{"compound": "RhBi3", "space_group": "Pnma", "system": "(001) surface", "method": "DFT (r2SCAN)", "r²SCAN ΔE_ads(O) [eV]": 0.977, "r2SCAN Ead(OOH) [eV]": 3.71, "r2SCAN adsorption energy of O relative to that of OOH [eV]": -2.74}
{"compound": "Hf5Ge4", "space_group": "Pnma", "system": "(010) surface", "method": "DFT (r2SCAN)", "r²SCAN ΔE_ads(O) [eV]": -2.905}
{"compound": "La2MoN3", "space_group": "Immm", "system": "(001) surface", "method": "DFT (r2SCAN)", "r²SCAN ΔE_ads(O) [eV]": -1.01, "r²SCAN ΔE_ads(N) [eV]": -0.21, "E_ads(N) − E_ads(O) (r2SCAN) [eV]": 0.801}
{"compound": "Hf6Ni16Si7", "space_group": "Fm-3m", "system": "(110) surface", "method": "DFT (r2SCAN)", "r²SCAN ΔE_ads(O) [eV]": -3.05, "r²SCAN ΔE_ads(C) [eV]": 1.12, "E_ads(C) − E_ads(O) (r2SCAN) [eV]": 4.18}
{"compound": "Rh4Zn3Sb", "space_group": "I4/mmm", "system": "(112) surface, slab: large", "method": "DFT (r2SCAN)", "r²SCAN ΔE_ads(O) [eV]": 0.68, "r2SCAN Ead(CO) [eV]": -2.24, "r2SCAN adsorption energy of O relative to that of CO [eV]": 2.916}
{"compound": "Ca2Al3Ge", "space_group": "Cm", "system": "(20-1) surface, slab: large", "method": "DFT (r2SCAN)", "r²SCAN ΔE_ads(O) [eV]": -2.181}
{"compound": "Ru4Ir3", "space_group": "P6_3/m", "system": "(0001) surface", "method": "DFT (r2SCAN)", "r²SCAN ΔE_ads(O) [eV]": -0.31, "r2SCAN Ead(CO) [eV]": -2.25, "r2SCAN adsorption energy of O relative to that of CO [eV]": 1.937}
{"compound": "FeIr3", "space_group": "I4/mmm", "system": "(112) surface", "method": "DFT (r2SCAN)", "r²SCAN ΔE_ads(O) [eV]": 0.27, "r²SCAN ΔE_ads(N) [eV]": -0.74, "E_ads(N) − E_ads(O) (r2SCAN) [eV]": -1.018}
{"compound": "fcc Fe23B6", "system": "(111) surface", "method": "DFT (r2SCAN)", "r²SCAN ΔE_ads(O) [eV]": -1.19, "r²SCAN ΔE_ads(N) [eV]": -1.25, "E_ads(N) − E_ads(O) (r2SCAN) [eV]": -0.058}
{"compound": "MgTa2N3", "space_group": "P6_3/mcm", "system": "(10-10) surface, slab: large", "method": "DFT (r2SCAN)", "r²SCAN ΔE_ads(O) [eV]": -2.925}
{"compound": "Sc3Zr2Sb3", "space_group": "P6_3/mcm", "method": "DFT (r2SCAN)", "remark": "−3.60 eV on another face", "r²SCAN ΔE_ads(O) [eV]": -3.285}